DFT results

r²SCAN+rVV10//rev-vdW-DF2 predicts that the CN(ads) layer on ZrSi2(021) (Si-term., c < a < b) (0.92 nm² cell) (remark: not checked against measurements; the surface itself rearranges; at best metastable in rev-vdW-DF2; lies above a mixture of thinner and denser layers in rev-vdW-DF2; may be far too high, as forms that rebuild the surface were set aside) has an E_f/adsorbate (mean) at 10.9 per nm², gas references CH4, NH3 and H2 of 2.85 eV and an E_f/adsorbate (mean) at 14.2 per nm², gas references CH4, NH3 and H2 of 2.71 eV.
rev-vdW-DF2 gives Al(CH3)Cl(a) → AlCl(a) + CH3(a) on the molybdenum (321) surface (remark: this method puts whole depositions too far uphill) a reaction energy for separately adsorbed reactants and products of -0.80 eV.